DFT results

Q: What does PET-MAD-S 1.6 (machine-learned potential) give for CaPdSnGe (Cmc2_1)?
A: The heat of formation is -0.6 eV/atom.

Q: What does r2SCAN give for delafossite PdCoO2 (R-3m)?
A: The electronic density of states near the Fermi level (within about 0.4 eV) is 0.182 states/eV per atom.

Q: What does HSE06 give for the FrMnBr3(10-10) surface (P6_3/mmc) (thickness t = 13.2 Å) (remark: not the ground state)?
A: The calculated VBM–CBM gap is 4.0 eV.

Q: What does r²SCAN+D3(BJ)-ATM give for a neutral Cs self-interstitial (Cs_i) in Cs2NaVI6 (P-3m1) (30-atom simulation cell) (remark: doubtful: the cells may be in different spin or electronic states, so their differences needn't come from the stated change)?
A: The electronic density of states near the Fermi level (within about 0.4 eV) is 0.178 states/eV per atom.